Simulation summary

- β-silicon nitride, arsenic interstitial: DD-RSH-CAM (remark: a lower state may be missing; this method missed its lab check) transition level (-/3-) above Ev 5.12 eV, transition level (-/3-) below Ec 1.76 eV
- monoclinic hafnia [P21/c, no. 14], lanthanum-hydrogen pair (La_Hf–H_i), N↑ − N↓ equivalent to 1 μB at q = +1 and 0 μB at q = 0, higher-lying local minimum at q = 0: HISS (remark: this method missed its lab check) donor level (+/0) above Ev 0.99 eV, donor level (+/0) below Ec 5.59 eV
- IGZO [P2/m, no. 10], tin-vacancy pair (Sn_Ga–V_O), cation-ordered model, O sublattice site surrounded by 1 Ga + 3 In at 2.15 Å on average, spin moment 0 μB at charge +3 and 1 μB at charge +2, higher-energy local minimum at charge +2: DD-r²SCAN (remark: one charge is never the lowest (negative U); the pair isn't bound at some charges) triple donor level (3+/2+) above Ev 2.14 eV, triple donor level (3+/2+) below Ec 1.94 eV
- germanium, palladium on a lattice site: r²SCAN with HSE06 band edges (remark: an unsure finite-size correction; spin-orbit coupling matters here, and is left out; less sure for a partly filled d or f shell; a charge may not be stable; this method missed its lab check) double acceptor level (-/2-) above Ev 0.76 eV, double acceptor level (-/2-) below Ec 0.00 eV